BaCuSn in Imm2
functional: PET-OMat-S (machine-learned potential)
lowest optical phonon at the zone centre (negative if imaginary): 60.50 cm⁻¹

Ir₃Zn in P-6m2
functional: r2SCAN
lowest optical phonon at the zone centre (negative if imaginary): 71.85 cm⁻¹

antiferrodistortive strontium titanium trioxide, [110]–[001] shear strain: +3.6%
functional: rigid-ion Morse (force field)
remark: doubtful
lowest optical phonon at the zone centre (negative if imaginary): 108.2 cm⁻¹

BiTeF in P3m1
functional: SevenNet-0+D3(BJ) (machine-learned potential)
remark: doubtful: it relaxed to a cell whose proportions differ from the given one's by over 8%
lowest optical phonon at the zone centre (negative if imaginary): 80.83 cm⁻¹